Calculated properties

r²SCAN+rVV10 and r²SCAN run on In2SeTe3Zn [P1, #1] finished: frequency ω of the strongest infrared-active mode = 168 cm⁻¹, intensity of the strongest IR band = 184 km/mol, sum of infrared (IR) band intensities = 1054 km/mol, highest longitudinal-optic (LO) polar mode frequency = 213 cm⁻¹
r²SCAN+U+rVV10 and HSE06 run on CrF4 [C2/c, #15] finished: frequency ω of the strongest infrared-active mode = 501 cm⁻¹, intensity of the strongest IR band = 370 km/mol, sum of infrared (IR) band intensities = 2031 km/mol, highest longitudinal-optic (LO) polar mode frequency = 831 cm⁻¹
r2SCAN run on C2CuK [P42/mmc, #131] finished: frequency ω of the strongest infrared-active mode = 274 cm⁻¹, intensity of the strongest IR band = 106 km/mol, sum of infrared (IR) band intensities = 289 km/mol, highest longitudinal-optic (LO) polar mode frequency = 684 cm⁻¹
r2SCAN run on MgSe2Zr [P63/mmc, #194] finished: frequency ω of the strongest infrared-active mode = 290 cm⁻¹, intensity of the strongest IR band = 473 km/mol, sum of infrared (IR) band intensities = 976 km/mol, highest longitudinal-optic (LO) polar mode frequency = 346 cm⁻¹
r2SCAN run on BaSrPtO3 [C2/m] finished: frequency ω of the strongest infrared-active mode = 596 cm⁻¹, intensity of the strongest IR band = 1394 km/mol, sum of infrared (IR) band intensities = 4042 km/mol, highest longitudinal-optic (LO) polar mode frequency = 692 cm⁻¹
r2SCAN run on matlockite-type BaClF [P4/nmm] finished: frequency ω of the strongest infrared-active mode = 206 cm⁻¹, intensity of the strongest IR band = 243 km/mol, sum of infrared (IR) band intensities = 587 km/mol, highest longitudinal-optic (LO) polar mode frequency = 337 cm⁻¹
r2SCAN run on BiNbO4 [C2/c] finished: frequency ω of the strongest infrared-active mode = 525 cm⁻¹, intensity of the strongest IR band = 2144 km/mol, sum of infrared (IR) band intensities = 9630 km/mol, highest longitudinal-optic (LO) polar mode frequency = 790 cm⁻¹
r²SCAN+U and HSE06 run on CrLaMnO6 [P-31c, #163] finished: frequency ω of the strongest infrared-active mode = 445 cm⁻¹, intensity of the strongest IR band = 3412 km/mol, sum of infrared (IR) band intensities = 11476 km/mol, highest longitudinal-optic (LO) polar mode frequency = 741 cm⁻¹
r2SCAN run on AgCaScSe3 [P21/m, #11] finished: frequency ω of the strongest infrared-active mode = 174 cm⁻¹, intensity of the strongest IR band = 835 km/mol, sum of infrared (IR) band intensities = 2281 km/mol, highest longitudinal-optic (LO) polar mode frequency = 272 cm⁻¹
r2SCAN run on O4TeZn [Pnc2, #30] finished: frequency ω of the strongest infrared-active mode = 623 cm⁻¹, intensity of the strongest IR band = 694 km/mol, sum of infrared (IR) band intensities = 4291 km/mol, highest longitudinal-optic (LO) polar mode frequency = 794 cm⁻¹
r2SCAN run on CaLa4O13Si3 [P63, #173] finished: frequency ω of the strongest infrared-active mode = 923 cm⁻¹, intensity of the strongest IR band = 4534 km/mol, sum of infrared (IR) band intensities = 16743 km/mol, highest longitudinal-optic (LO) polar mode frequency = 1002 cm⁻¹
r2SCAN run on BaO4S [Cmcm, #63] finished: frequency ω of the strongest infrared-active mode = 1122 cm⁻¹, intensity of the strongest IR band = 913 km/mol, sum of infrared (IR) band intensities = 3368 km/mol, highest longitudinal-optic (LO) polar mode frequency = 1201 cm⁻¹
r²SCAN and HSE06 run on CoCN2 [P63/mmc] finished: frequency ω of the strongest infrared-active mode = 2043 cm⁻¹, intensity of the strongest IR band = 5423 km/mol, sum of infrared (IR) band intensities = 6453 km/mol, highest longitudinal-optic (LO) polar mode frequency = 2246 cm⁻¹
r2SCAN run on AsCa4OP [I4mm, #107] finished: frequency ω of the strongest infrared-active mode = 445 cm⁻¹, intensity of the strongest IR band = 1276 km/mol, sum of infrared (IR) band intensities = 4576 km/mol, highest longitudinal-optic (LO) polar mode frequency = 487 cm⁻¹
r²SCAN+U and HSE06 run on La2MnNiO6 [P21/c, #14] finished: frequency ω of the strongest infrared-active mode = 420 cm⁻¹, intensity of the strongest IR band = 1245 km/mol, sum of infrared (IR) band intensities = 9513 km/mol, highest longitudinal-optic (LO) polar mode frequency = 685 cm⁻¹
r2SCAN run on CdMg6O8Zn [P4/mmm, #123] finished: frequency ω of the strongest infrared-active mode = 304 cm⁻¹, intensity of the strongest IR band = 5083 km/mol, sum of infrared (IR) band intensities = 9879 km/mol, highest longitudinal-optic (LO) polar mode frequency = 686 cm⁻¹